Simulation summary

r2SCAN (VASP) run on InP (indium monophosphide) (F-43m), H interstitial at the (111) coherent twin boundary, rotation twin, q = +1 (remark: not checked against measurements; a relaxation didn't converge; uncertain by about 0.005 eV from the potential step across the fault) finished: minimum segregation energy over sites in the planar fault, for the side of the polar fault on which the defect has the lower energy, negative if bound to the fault = -0.014 eV, minimum segregation energy over sites near the planar fault, for the side of the polar fault on which the defect has the lower energy, negative if bound to the fault = -0.033 eV
DFT-HSE06 run on LiNbO3-type lithium metatantalate, As interstitial (remark: the guest may have taken a host atom's site) finished: nearest-neighbour As–O distance, charge state +5 = 1.81 angstrom
DFT-r2SCAN run on amorphous ternary oxide containing indium and zinc in a mole ratio of 1 to 5, O atom (bonded to 4 Zn; 2.98 Å from the defect) at an O vacancy holding one H (charge -1; as H on metal; the missing O was bonded to 2 In and 1 Zn; nearest metals In at 1.7 Å, Zn at 1.8 Å, In at 2.6 Å, Zn at 2.8 Å and In at 3.0 Å) (remark: not checked against measurements; a learned potential made the glass; it may ionize in a larger cell; metals trap two of the electrons, and in HSE06 such forms are almost never as stable as charge +1; without the cell's charged background, about 0.2 eV higher per unit of positive charge; with the core hole its sign may differ) finished: initial-state contribution to the O 1s binding energy shift from the average over O atoms in the defect-free film = 0.09 eV, initial-state ΔBE(O 1s) vs. the same atom without the defect = 0.00 eV
harmonic transition-state theory on rev-vdW-DF2 run on SiH3F(ads) → SiH2F(ads) + H(ads) on NiSi(010) (Ni/Si termination, b < a < c) (remark: this method missed its lab check on barriers; a bond is so stretched that an adsorbate may be little more than its pieces; the barrier may be too low, as DFT didn't follow the whole path) finished: log10(k_rev/s⁻¹) at 300 °C, per site at unit coverages = 6.5